the tetragonal Pd2Cu10AgAu11(001) surface (space group P4mm, tetragonal) was studied in r2SCAN meta-GGA, where its E_surf equals 0.89 J m⁻².

Within r2SCAN+rVV10, the (10-10) surface of Zn3BeTe4 (space group P63mc) is found to have an E_surf of 0.42 J m⁻².

the tetragonal Sc2Os(001) surface (space group I4/mmm, tetragonal) was studied in r2SCAN meta-GGA, where its E_surf equals 0.82 J m⁻².

Within r2SCAN meta-GGA, the rhombohedral Pb5Hf4ZrO15(11-20) surface (space group R3c, rhombohedral) is found to have an E_surf of 1.26 J m⁻².